We ran r2SCAN on SrCuSi2 in Pnma, no. 62 and found that its d_NN(Si–Si) is 2.36 Å, its d_NN(Cu–Si) is 2.46 Å and its d_NN(Sr–Si) is 3.13 Å.